Compound, Space group, Case, Method, Work function [eV]
tetragonal Ba4O4Sr(101) surface, I4/m, -, r2SCAN, 2.4
V3CAs, Cmcm, (130) surface, r2SCAN, 4.3
monoclinic GeInTe2(101) surface, P2_1/c, -, r2SCAN+rVV10, 4.5
cubic VW3(211) surface, Pm-3n, -, r2SCAN, 4.4